First-principles data

near-interface O_i at the GaN(0001)/Al2O3 interface, 3.8 Å into the amorphous Al2O3 from interface 1, the Ga face, (0001), of GaN against Al2O3, bonded to 2 Al + 1 Ga at charge 0, bonded to 2 Al + 1 Ga at charge -2
functional: HSE06
remark: one site in one model; includes a wider rearrangement of the stack; the defect moves or rebonds away from this site; this method missed its lab check
thermodynamic charge-state transition energy (0/-2) from the valence band top of GaN: 0.95 eV
trap depth below the GaN conduction band edge, 0/-2 transition: 2.26 eV
0/-2 trap level above the valence band edge of amorphous Al2O3: 1.49 eV
energy from the 0/-2 transition level up to the amorphous Al2O3 CBM: 3.95 eV

Se_N substitutional at a three-Ga-backed N dangling-bond site near a Si3N4/polar-face GaN interface, depth 1.1 Å in the GaN, N-polar (000-1) face against Si3N4, interface 2
functional: r²SCAN
remark: one site in one model; the defect moves or rebonds away from this site; its depth differs with its charge; the same calculation in HSE06 missed its lab check
thermodynamic charge-state transition energy (+2/0) from the valence band top of GaN: 0.81 eV

near-interface O_i at the GaN(0001)/HfO2 interface, 1.0 Å into the amorphous HfO2 from interface 1, the Ga face, (0001), of GaN against HfO2, bonded to 2 Ga + 1 N at charge +2, bonded to 1 Ga + 2 Hf at charge -2
functional: HISS
remark: one site in one model; a metastable level in HSE06; its depth differs with its charge; the same calculation in HSE06 missed its lab check
thermodynamic charge-state transition energy (+2/+1) from the valence band top of GaN: 0.92 eV

interfacial N dangling bond backed by three Ga, with F added, in SiO2 on the polar faces of GaN, depth 1.1 Å in the GaN, N-polar (000-1) face against SiO2, interface 2
functional: r²SCAN
remark: one site in one model; a lower structure may be missing; the passivant doesn't stay bonded at the defect; the defect moves or rebonds away from this site; a nearby site is lower; a lower state of another sort isn't counted; the same calculation in HSE06 missed its lab check
thermodynamic charge-state transition energy (0/-1) from the valence band top of GaN: 0.55 eV

O on N's site with added H near the interface of pseudomorphic Al0.25Ga0.75N on GaN(0001), 4.2 Å into the GaN from interface 1, the Ga face, (0001), of GaN against Al0.25Ga0.75N
functional: HSE06
remark: one site in one model; one charge is only metastable; the passivant doesn't stay bonded at the defect; this method missed its lab check
thermodynamic charge-state transition energy (+2/+1) from the valence band top of GaN: 3.29 eV

Ga-site vacancy with 2 H atoms added, near the interface of Al2SiO5 on (0001) GaN, depth 3.5 Å in the GaN, Ga-polar (0001) face against Al2SiO5, interface 1
functional: HISS
remark: one site in one model; a metastable level in HSE06; includes a wider rearrangement of the stack; an unsure charge correction; the same calculation in HSE06 missed its lab check
thermodynamic charge-state transition energy (+3/+2) from the valence band top of GaN: 2.14 eV

H_i near the interface of Al0.5Ga0.5N grown pseudomorphically on GaN(0001), 2.7 Å from interface 1 on the GaN side, Ga-polar GaN(0001)/Al0.5Ga0.5N, bound to 1 N in the +1 charge state and 3 Ga in the -1 state
functional: HISS
remark: one site in one model; its depth differs with its charge; the same calculation in HSE06 missed its lab check
thermodynamic charge-state transition energy (+1/-1) from the valence band top of GaN: 3.35 eV